Q: What does r2SCAN with semicore states give for an In atom (bonded to 5 O at 2.11 to 2.29 Å) in reduced-density amorphous InGaZnO4 (ρ = 5.24 g cm⁻³) (quenched, defect-free, sample ID 1) (remark: such values missed their lab check, which had only other elements; a learned potential made the glass)?
A: The nuclear quadrupole interaction constant C_Q(¹¹⁵In) is 401 MHz.